Calculated properties

We ran r²SCAN+rVV10 on Y5Zn2Te2 (Cmce) and found that its shear elastic modulus is 33.6 GPa, its modulus of elasticity is 85.5 GPa, its lateral contraction ratio ν is 0.27, its crystal density is 5.80 g/cm^3, its modulus of hydrostatic compression is 62.4 GPa and its universal anisotropy index A^U is 0.13.
When Rb₂USCl₅ (I4mm) is calculated with r²SCAN+U, the Vzz(Rb) is -1.60 ×10²¹ V/m², the Rb-site field-gradient asymmetry parameter is 0.05, the magnitude of e²qQ/h at the Rb site is 5.17 MHz, the frequency of the uppermost Rb NQR line is 2.58 MHz, the Vzz(S) is -0.62 ×10²¹ V/m² and the S-site field-gradient asymmetry parameter is 0.00.
When CuScHfS₄ (Imma) is calculated with r²SCAN, the band-gap shift per unit pressure is -33.3 meV/GPa, the computed hydrostatic deformation potential of the gap (dE_g/dlnV) is 2.87 eV, the computed derivative of the smallest direct gap with respect to ln V is 2.87 eV and the modulus of hydrostatic compression is 86.0 GPa.
When Ba₂TaVO₆ (I4/mmm) is calculated with HSE06, the computed band-gap energy is 2.0 eV.
When RbCdScCl₆ (P-31c) is calculated with r²SCAN+rVV10, the VB1–VB2 splitting is 0.00 eV.
We ran r²SCAN on Nb5VW4 (P4/mmm) and found that its magnetic moment per atom is 0.0 μB per atom.
When CsHfS₃ (C2/c) is calculated with r²SCAN, the r2SCAN gap without SOC is 1.97 eV.
When Mg₈Ga₃Ge₂ (Cmmm) is calculated with r²SCAN, the per-atom electron population of the occupied Ge(4p) states is 4.4 and the barycentre of the filled part of the Ge 4p band referenced to the Fermi energy is -2.55 eV.
We ran r²SCAN on NbCu₂ (P6/mmm) and found that its worst-axis resistivity scaling figure of merit ρ0 × λ is 31.8 ×10⁻¹⁶ Ω m².
We ran r²SCAN+U on CsGaUBr₆ (P-31c) and found that its μ_0M_s is 0.058 T.
When PdRhIrO6 (P-31c) is calculated with r²SCAN, the average volume of palladium atoms by Bader partitioning is 12.5 Å^3, the average volume of rhodium atoms by Bader partitioning is 10.6 Å^3, the average volume of iridium atoms by Bader partitioning is 11.0 Å^3 and the average volume of oxygen atoms by Bader partitioning is 10.3 Å^3.
We ran r²SCAN on NaPd₂S₃ (P-3m1) and found that its VB1–VB2 splitting is 0.00 eV.